DFT results

Within transition-state theory on r2SCAN+rVV10, Mo(CO)6 adsorbed on a full inhibitor layer of butylamine (bound by BuNH2 + OH* → C4H10N* + H2O; 3.6 per nm²) on amorphous Al₂O₃ surface with an OH density of 7.2 nm⁻² (1.11 nm² cell) (remark: not checked against measurements; one patch of a glass that a learned potential made; the slab has a lower form; with estimated vibrations) is found to have a kB T² d ln k_des/dT for molecular desorption at 250 °C of 0.43 eV, a log10 A (s⁻¹), molecular desorption, 250 °C of 16.4, a log10 of the first-order rate constant for molecular desorption in s⁻¹ at 150 °C of 11.2, a log10 of the first-order rate constant for molecular desorption in s⁻¹ at 250 °C of 12.3 and a log10 of the first-order rate constant for molecular desorption in s⁻¹ at 350 °C of 12.9.
Within transition-state theory on HSE06-D3(BJ)//r2SCAN+rVV10, MoO2Cl2 adsorbed on a full inhibitor layer of (dimethylamino)trimethylsilane (bound by SiMe3(NMe2) + H* → SiC3H9* + C2H7N; 2.5 per nm²) on amorphous HfO2 with 6.7 OH per nm² (1.19 nm² cell) (remark: not checked against measurements; one patch of a glass that a learned potential made; with estimated vibrations) is found to have a kB T² d ln k_des/dT for molecular desorption at 400 °C of 1.38 eV, a log10 of the first-order rate constant for molecular desorption in s⁻¹ at 250 °C of 4.5, a log10 of the first-order rate constant for molecular desorption in s⁻¹ at 400 °C of 7.5 and a log10 of the first-order rate constant for molecular desorption in s⁻¹ at 550 °C of 9.4.
(ethylcyclopentadienyl)(pyrrolyl)ruthenium adsorbed on amorphous SiO₂ surface with an OH density of 4.1 nm⁻² (1.45 nm² cell) was studied in transition-state theory on ωB97M-V//r2SCAN+rVV10 (remark: not checked against measurements; one patch of a glass that a learned potential made; the slab has a lower form), where its kB T² d ln k_des/dT for molecular desorption at 250 °C equals 1.40 eV, its log10 of the first-order rate constant for molecular desorption in s⁻¹ at 150 °C equals 2.0, its log10 of the first-order rate constant for molecular desorption in s⁻¹ at 250 °C equals 5.3, its log10 of the first-order rate constant for molecular desorption in s⁻¹ at 350 °C equals 7.4 and its log10 of the first-order rate constant for molecular desorption in s⁻¹ at 450 °C equals 8.9.
Bis(cyclopentadienyl)ruthenium adsorbed on a full inhibitor layer of acetylacetone (enol) (bound by Hacac + NH2* → C5H7O2* + NH3; 3.4 per nm²), less one molecule per cell, on a-Si₃N₄ surface bearing 4.3 NH₂ groups and 4.3 NH groups per nm² (1.16 nm² cell) was studied in transition-state theory on rev-vdW-DF2//r2SCAN+rVV10 (remark: not checked against measurements; one patch of a glass that a learned potential made; the slab has a lower form; with estimated vibrations), where its kB T² d ln k_des/dT for molecular desorption at 250 °C equals 0.54 eV, its log10 of the first-order rate constant for molecular desorption in s⁻¹ at 150 °C equals 9.9, its log10 of the first-order rate constant for molecular desorption in s⁻¹ at 250 °C equals 11.1 and its log10 of the first-order rate constant for molecular desorption in s⁻¹ at 350 °C equals 11.9.
MoO2Cl2 adsorbed on a full inhibitor layer of butanethiol (bound by BuSH + OH* → C4H9S* + H2O; 4.1 per nm²), less one molecule per cell, on amorphous WO₃ with 4.1 OH/nm² (model of the native oxide on W) (1.46 nm² cell) was studied in transition-state theory on rev-vdW-DF2//r2SCAN+rVV10 (remark: not checked against measurements; one patch of a glass that a learned potential made; with estimated vibrations), where its kB T² d ln k_des/dT for molecular desorption at 400 °C equals 0.69 eV, its log10 of the first-order rate constant for molecular desorption in s⁻¹ at 250 °C equals 11.3 and its log10 of the first-order rate constant for molecular desorption in s⁻¹ at 400 °C equals 12.8.
Within transition-state theory on r2SCAN+rVV10, (benzene)(1,3-cyclohexadiene)ruthenium adsorbed on a full inhibitor layer of aniline (bound by aniline → C6H6N* + ½ H2; 4.5 per nm²), less one molecule per cell, on bare TiN(100) (1.78 nm² cell) (remark: not checked against measurements; its electronic state is in doubt; with estimated vibrations) is found to have a kB T² d ln k_des/dT for molecular desorption at 250 °C of 0.57 eV, a log10 A (s⁻¹), molecular desorption, 250 °C of 17.9, a log10 of the first-order rate constant for molecular desorption in s⁻¹ at 150 °C of 11.2 and a log10 of the first-order rate constant for molecular desorption in s⁻¹ at 250 °C of 12.5.
Within transition-state theory on rev-vdW-DF2//r2SCAN+rVV10, H2O adsorbed on a full inhibitor layer of bis(dimethylamino)dimethylsilane (bound by SiMe2(NMe2)2 + H* → SiC4H12N* + C2H7N; 3.1 per nm²) on amorphous Ta₂O₅ surface with an OH density of 4.7 nm⁻² (1.27 nm² cell) (remark: r2SCAN+rVV10 missed its lab check on layers' densities and losses; one patch of a glass that a learned potential made; the slab has a lower form) is found to have a kB T² d ln k_des/dT for molecular desorption at 250 °C of 0.46 eV, a log10 of the first-order rate constant for molecular desorption in s⁻¹ at 150 °C of 10.7, a log10 of the first-order rate constant for molecular desorption in s⁻¹ at 250 °C of 11.8, a log10 of the first-order rate constant for molecular desorption in s⁻¹ at 350 °C of 12.4 and a log10 of the first-order rate constant for molecular desorption in s⁻¹ at 450 °C of 12.9.
Bis(ethylcyclopentadienyl)ruthenium adsorbed on a full inhibitor layer of HCOOH (bound by HCOOH → CHO2* + ½ H2; 6.7 per nm²), less one molecule per cell, on clean Cu(111) surface (1.48 nm² cell) was studied in transition-state theory on rev-vdW-DF2//r2SCAN+rVV10 (remark: not checked against measurements; with estimated vibrations), where its kB T² d ln k_des/dT for molecular desorption at 250 °C equals 0.73 eV, its log10 of the first-order rate constant for molecular desorption in s⁻¹ at 150 °C equals 9.5, its log10 of the first-order rate constant for molecular desorption in s⁻¹ at 250 °C equals 11.2 and its log10 of the first-order rate constant for molecular desorption in s⁻¹ at 350 °C equals 12.3.
Within transition-state theory on rev-vdW-DF2//r2SCAN+rVV10, aniline adsorbed on clean Pt(111) surface (1.07 nm² cell) (remark: this method missed its lab check on desorption; its electronic state is in doubt) is found to have a kB T² d ln k_des/dT for molecular desorption at 250 °C of 2.12 eV, a log10 of the first-order rate constant for molecular desorption in s⁻¹ at 150 °C of -5.6, a log10 of the first-order rate constant for molecular desorption in s⁻¹ at 250 °C of -0.7, a log10 of the first-order rate constant for molecular desorption in s⁻¹ at 350 °C of 2.5 and a log10 of the first-order rate constant for molecular desorption in s⁻¹ at 450 °C of 4.9.
MoO2Cl2 adsorbed on a full inhibitor layer of butyl(dimethylamino)dimethylsilane (bound by SiMe2(nBu)(NMe2) → SiC8H20N* + ½ H2; 2.0 per nm²) on clean Mo(110) surface (1.54 nm² cell) was studied in transition-state theory on r2SCAN+rVV10 (remark: not checked against measurements; the adsorbed precursor is ionized, so this holds only at about one per cell; with estimated vibrations), where its kB T² d ln k_des/dT for molecular desorption at 400 °C equals 1.07 eV, its log10 A (s⁻¹), molecular desorption, 400 °C equals 16.4, its log10 of the first-order rate constant for molecular desorption in s⁻¹ at 250 °C equals 6.1, its log10 of the first-order rate constant for molecular desorption in s⁻¹ at 400 °C equals 8.4 and its log10 of the first-order rate constant for molecular desorption in s⁻¹ at 550 °C equals 9.9.
Within transition-state theory on r2SCAN+rVV10, MoO2Cl2 adsorbed on amorphous InGaZnO4 with 6.9 OH per nm² (1.16 nm² cell) (remark: not checked against measurements; one patch of a glass that a learned potential made; the adsorbed molecule has a nearly broken bond; the slab has a lower form) is found to have a kB T² d ln k_des/dT for molecular desorption at 250 °C of 1.99 eV, a log10 A (s⁻¹), molecular desorption, 250 °C of 19.3, a log10 of the first-order rate constant for molecular desorption in s⁻¹ at 150 °C of -4.4, a log10 of the first-order rate constant for molecular desorption in s⁻¹ at 250 °C of 0.2, a log10 of the first-order rate constant for molecular desorption in s⁻¹ at 350 °C of 3.2 and a log10 of the first-order rate constant for molecular desorption in s⁻¹ at 450 °C of 5.4.
Within transition-state theory on HSE06-D3(BJ)//r2SCAN+rVV10, MoCl5 adsorbed on a full inhibitor layer of (dimethylamino)trimethylsilane (bound by SiMe3(NMe2) + H* → SiC3H9* + C2H7N; 3.0 per nm²), less one molecule per cell, on hydroxylated m-ZrO₂(1̄11) slab carrying 4.5 bridging OH per nm² (1.33 nm² cell) (remark: not checked against measurements; with estimated vibrations) is found to have a kB T² d ln k_des/dT for molecular desorption at 400 °C of 2.21 eV, a log10 of the first-order rate constant for molecular desorption in s⁻¹ at 250 °C of -3.5, a log10 of the first-order rate constant for molecular desorption in s⁻¹ at 400 °C of 1.2 and a log10 of the first-order rate constant for molecular desorption in s⁻¹ at 550 °C of 4.2.
MoCl5 adsorbed on a full inhibitor layer of pentanenitrile (bound by BuCN → C5H8N* + ½ H2; 2.7 per nm²) on bare W(110) (1.48 nm² cell) was studied in transition-state theory on rev-vdW-DF2//r2SCAN+rVV10 (remark: not checked against measurements; with estimated vibrations), where its kB T² d ln k_des/dT for molecular desorption at 400 °C equals 1.46 eV, its log10 of the first-order rate constant for molecular desorption in s⁻¹ at 250 °C equals 4.6, its log10 of the first-order rate constant for molecular desorption in s⁻¹ at 400 °C equals 7.7 and its log10 of the first-order rate constant for molecular desorption in s⁻¹ at 550 °C equals 9.7.
Within transition-state theory on rev-vdW-DF2//r2SCAN+rVV10, RuO4 adsorbed on a full inhibitor layer of ethanethiol (bound by EtSH → C2H5S* + ½ H2; 6.3 per nm²), less one molecule per cell, on clean Ru(0001) surface (1.57 nm² cell) (remark: not checked against measurements; its electronic state is in doubt; the inhibitors move aside, over an unknown barrier; with estimated vibrations) is found to have a kB T² d ln k_des/dT for molecular desorption at 250 °C of 2.74 eV, a log10 of the first-order rate constant for molecular desorption in s⁻¹ at 150 °C of -14.9, a log10 of the first-order rate constant for molecular desorption in s⁻¹ at 250 °C of -8.7 and a log10 of the first-order rate constant for molecular desorption in s⁻¹ at 350 °C of -4.4.
Within transition-state theory on optB88-vdW//r2SCAN+rVV10, bis(acetylacetonato)dicarbonylruthenium adsorbed on Cu₂O(100) surface bearing 5.6 bridging OH groups per nm², representing the native oxide of copper (1.43 nm² cell) (remark: not checked against measurements) is found to have a kB T² d ln k_des/dT for molecular desorption at 250 °C of 1.05 eV, a log10 of the first-order rate constant for molecular desorption in s⁻¹ at 150 °C of 6.6, a log10 of the first-order rate constant for molecular desorption in s⁻¹ at 250 °C of 9.1, a log10 of the first-order rate constant for molecular desorption in s⁻¹ at 350 °C of 10.7 and a log10 of the first-order rate constant for molecular desorption in s⁻¹ at 450 °C of 11.8.